Calculations on Mn2CoB2 in Cmmm with r2SCAN yield a density of 6.89 g/cm³, an energy above the lowest-energy combination of other phases of 39 meV/atom, a cohesive energy of the solid of 5.09 eV per atom and a density of states at the Fermi level of 0.34 per eV per atom.